Computed values

KPbLuF6 (Cmc2_1, no. 36) by GGA-PBE => formation energy per atom -3.2 eV per atom
NiGe (P4/nmm) by r²SCAN => formation energy per atom -0.1 eV per atom